Simulation summary

1. ordered ZnS0.6Se0.4 (100) (space group No. 44), 7.7 Å thick film: DFT-PBEsol surface formation energy 0.5 J m⁻²
2. V3TiO6 (space group No. 160), neutral Ti antisite on the vanadium site (site 3 of 3), cell size N_atoms = 30: r²SCAN+D3(BJ) N(E) within ~0.4 eV of EF 0.335 states/eV per atom, spin polarization P close to the Fermi level 41.48 %, total spin moment per cell 5.156 μ_B, max. atomic spin moment ms 0.931 μ_B
3. MnCa2Br6, two-dimensional crystal: DFT-r2SCAN valence band maximum below the vacuum level 6.9 eV
4. Zr4C3O (space group Cmmm): DFT-r2SCAN enthalpy of formation -1.6 eV/atom